ZnBa (space group R3̄m, no. 166); optB86b-vdW; magnetic moment: 0.00 μB per atom
hydrogen in tungsten with a vacancy concentration of 4 ppm at 480 °C; PBE with harmonic transition-state theory and trapping; log10 of the permeability in mol/(m s Pa^½): -15.10
W₅Rh₃Bi₃O₂₄ (space group P1, no. 1); r2SCAN; volume: 12.7 Å³ per atom
BeCd₄Te₅ (space group Imm2, no. 44), hydrogen interstitial (Hᵢ); r2SCAN, against HSE06's band edges; defect's donor level, below the conduction-band bottom: 0.90 eV; interstitial hydrogen's acceptor level above the valence-band top: 0.87 eV; defect's deepest level, from the nearer band edge: 0.87 eV